DFT results

2H-metallic silver, Sn at a substitutional site, 1 of 36 replaced
functional: DFT (r2SCAN)
unit-cell edge length a: 2.912 Å
c: 4.757 Å
mean dopant-site bond length (CN = 12): 2.945 Å
relative change in mean atomic volume: 0.653 %

HfSiC2 [P6_3mc, #186], substitutional Sb on the Si site (site 2 of 2), 1 of 12 replaced
functional: DFT (r2SCAN)
unit-cell edge length a: 3.317 Å
c: 22.30 Å
mean dopant-site bond length (CN = 4): 2.194 Å
relative change in mean atomic volume: 1.677 %

K2ScRuO6 [Fm-3m, #225], substitutional La on the Sc site, 1 of 4 replaced
functional: DFT (r2SCAN)
unit-cell edge length a: 8.106 Å
mean dopant-site bond length (CN = 6): 2.250 Å
relative change in mean atomic volume: 5.907 %

Ba3CaSe4 [P4/mmm]
functional: DFT (r2SCAN)
unit-cell edge length a: 4.611 Å
c: 12.95 Å